We ran a thermal average over PBEsol's bands (fitted to HSE06's, with spin-orbit coupling) on Ag2ZnTeI2 (space group #156) (carriers: electrons) and found that its m*_cond (electrons, HSE06 bands) is 0.163 m_e.
When LiRaF3 (space group Pm-3m) (carriers: electrons) is calculated with a thermal average over PBEsol's bands (fitted to HSE06's, with spin-orbit coupling), the m*_cond (electrons, HSE06 bands) is 0.571 m_e.
When rock-salt ZnO (space group Fm-3m) (carriers: electrons) is calculated with a thermal average over PBEsol's bands (fitted to HSE06's), the m*_cond (electrons, HSE06 bands) is 0.237 m_e.
When PbSb2O6-type calcium metaantimonate (space group #162) (carriers: electrons) is calculated with a thermal average over PBEsol's bands (fitted to HSE06's), the m*_cond (electrons, HSE06 bands) is 0.419 m_e.
When 6R-plumbous iodide (carriers: electrons) is calculated with a thermal average over PBEsol's bands (fitted to HSE06's, with spin-orbit coupling), the m*_cond (electrons, HSE06 bands) is 0.447 m_e.
We ran a thermal average over PBEsol's bands (fitted to HSE06's, with spin-orbit coupling) on Pb2TeI2 (space group #164) (carriers: electrons) and found that its m*_cond (electrons, HSE06 bands) is 0.212 m_e.
We ran a thermal average over PBEsol's bands (fitted to HSE06's, with spin-orbit coupling) on chalcopyrite CuBS2 (carriers: electrons) and found that its m*_cond (electrons, HSE06 bands) is 0.426 m_e.
When Na2CdSiO4 (space group I-42m) is calculated with a thermal average over PBEsol's bands (fitted to HSE06's), the m*_cond (electrons, HSE06 bands) is 0.420 m_e.
When Mg3(BO3)2 (trimagnesium diborate) (space group #58) (carriers: electrons) is calculated with a thermal average over PBEsol's bands (fitted to HSE06's), the m*_cond (electrons, HSE06 bands) is 0.452 m_e.
We ran a thermal average over PBEsol's bands (fitted to HSE06's) on CsLuO2 (space group #166) (carriers: electrons) and found that its m*_cond (electrons, HSE06 bands) is 0.480 m_e.
When cadmium metagermanate ilmenite (space group #148) (carriers: electrons) is calculated with a thermal average over PBEsol's bands (fitted to HSE06's), the m*_cond (electrons, HSE06 bands) is 0.249 m_e.
When NaBeN (space group P4/nmm) (carriers: electrons) is calculated with a thermal average over PBEsol's bands (fitted to HSE06's), the m*_cond (electrons, HSE06 bands) is 0.582 m_e.
We ran a thermal average over PBEsol's bands (fitted to HSE06's) on Sr2OBr2 (space group #72) (carriers: electrons) and found that its m*_cond (electrons, HSE06 bands) is 0.359 m_e.
We ran a thermal average over PBEsol's bands (fitted to HSE06's) on RbInTe2 (space group #140) (carriers: electrons) and found that its m*_cond (electrons, HSE06 bands) is 0.318 m_e.
When stibnite diantimony trisulfide (space group #62) (carriers: electrons) is calculated with a thermal average over PBEsol's bands (fitted to HSE06's, with spin-orbit coupling), the m*_cond (electrons, HSE06 bands) is 0.476 m_e.
We ran a thermal average over PBEsol's bands (fitted to HSE06's, with spin-orbit coupling) on KNbSe2 (space group #194) and found that its m*_cond (electrons, HSE06 bands) is 0.708 m_e.